Ba3Mg2In4 in C2/m | r2SCAN | N(E$_{F}$) 0.66 per eV per atom
Cr$_{4}$MgSe$_{8}$ in F$\bar{4}$3m, No. 216 | r2SCAN | N(E$_{F}$) 0.16 per eV per atom
S$_{8}$Sb$_{3}$Ti in R$\bar{3}$m, No. 166 | r2SCAN+rVV10 | N(E$_{F}$) 0.26 per eV per atom
La$_{4}$MgRu in F$\bar{4}$3m, No. 216 | r2SCAN | N(E$_{F}$) 0.93 per eV per atom
Ag4Zn5Al2 in P2/m | r2SCAN | N(E$_{F}$) 0.22 per eV per atom
Ni$_{2}$Rh$_{2}$Si$_{4}$Y$_{3}$ in Immm, No. 71 | r2SCAN | N(E$_{F}$) 0.42 per eV per atom
GaInOY$_{4}$ in Cmcm, No. 63 | r2SCAN | N(E$_{F}$) 0.18 per eV per atom
La$_{4}$S$_{2}$SbSn in P2/m, No. 10 | r2SCAN+rVV10 | N(E$_{F}$) 0.34 per eV per atom
Fe3Ni2Pt4 in C2/m | r2SCAN | N(E$_{F}$) 0.57 per eV per atom
Cu$_{5}$Zn$_{6}$ in Immm, No. 71 | r2SCAN | N(E$_{F}$) 0.29 per eV per atom
LaPd2AlSn in P4/nmm | r2SCAN | N(E$_{F}$) 0.59 per eV per atom
AuBaSi in P2$_{1}$3, No. 198 | r2SCAN | N(E$_{F}$) 0.34 per eV per atom
MoNi$_{4}$Pt$_{3}$ in Immm, No. 71 | r2SCAN | N(E$_{F}$) 1.26 per eV per atom
Cu$_{2}$NiPd$_{5}$ in Pbam, No. 55 | r2SCAN | N(E$_{F}$) 0.65 per eV per atom
Ir4Ga3Al in P4/mmm | r2SCAN | N(E$_{F}$) 0.25 per eV per atom
L21 Cu$_{2}$InMn | r2SCAN | N(E$_{F}$) 0.34 per eV per atom
PTa in P$\bar{6}$m2, No. 187 | r2SCAN | N(E$_{F}$) 0.14 per eV per atom
NbPtSi in P$\bar{6}$2m, No. 189 | r2SCAN | N(E$_{F}$) 0.59 per eV per atom
Al$_{3}$Hf$_{3}$NiPdRh in P$\bar{6}$, No. 174 | r2SCAN | N(E$_{F}$) 0.30 per eV per atom
Al$_{2}$Co$_{15}$La$_{2}$ in R$\bar{3}$m, No. 166 | r2SCAN | N(E$_{F}$) 0.66 per eV per atom
CSScZr in P6$_{3}$mc, No. 186 | r2SCAN | N(E$_{F}$) 0.39 per eV per atom
ScCoAl2 in Pnma | r2SCAN | N(E$_{F}$) 0.32 per eV per atom
O$_{7}$RuTl$_{3}$ in Pbam, No. 55 | r2SCAN | N(E$_{F}$) 0.073 per eV per atom
AuMn in P4/mmm, No. 123 | r2SCAN | N(E$_{F}$) 0.34 per eV per atom